First-principles data

crystal & space group & theory & formation energy [eV per atom] \\
\hline
Cs2CoN & I4/mcm & DFT (r2SCAN) & 0.0 \\
RuAg$_{4}$O$_{5}$ & C2/c & DFT (r2SCAN) & -0.5 \\
Bi$_{3}$RhCo & Cmmm & r²SCAN+rVV10 & 0.0 \\
MoLi$_{2}$P$_{5}$O$_{15}$ & P2$_{1}$/m & r²SCAN+U+rVV10 & -2.4 \\
BiCoGaO6 & P6322 & r²SCAN+U+rVV10 & -1.2 \\
CrMo$_{3}$ & P4/nmm & DFT (r2SCAN) & 0.1 \\
ZnSi$_{2}$O$_{5}$ & C222$_{1}$ & DFT (r2SCAN) & -2.6 \\
GaLaCa$_{3}$Sb$_{4}$ & C2/m & DFT (r2SCAN) & -1.1 \\
Sc$_{2}$Ca$_{2}$O$_{5}$ & C2/m & DFT (r2SCAN) & -3.5 \\
Sr5PtC2S2 & C2/m & DFT (r2SCAN) & -1.2 \\
AlMn$_{6}$NbC$_{2}$ & Fm$\bar{3}$m & DFT (r2SCAN) & -0.1 \\
RuTlO$_{4}$ & P2$_{1}$/c & hybrid DFT (HSE06) & -0.7 \\
W$_{2}$HfO$_{6}$ & P2$_{1}$/c & DFT (r2SCAN) & -2.6 \\
Cd6TeSe5 & Pmm2 & r²SCAN+rVV10 & -0.7 \\
CuCo$_{4}$C$_{4}$ & P$\bar{3}$m1 & DFT (r2SCAN) & 0.2 \\
Ti2P4TeSe11 & P1 & r²SCANh & -0.5 \\